Computed values

Calculations on the recoil ejection of WH from the surface of (110)-oriented tungsten with 28.3 × 10¹⁴ hydrogen atoms/cm² added to its bare surface (WH kicked collectively along the outward normal, 10 W–W + 4 W–H bonds to the surface, W depth 1.73 Å below the top atom, cell area 0.85 nm², 0 K) with r2SCAN molecular dynamics (remark: not checked against measurements) yield an est. post-escape outward K.E. of WH4 (recoil energy 11.28 eV) of 0.28 eV, an est. post-escape outward K.E. of WH5 (recoil energy 11.9 eV) of 0.63 eV and an est. post-escape outward K.E. of WH3 (recoil energy 14.52 eV) of 3.36 eV.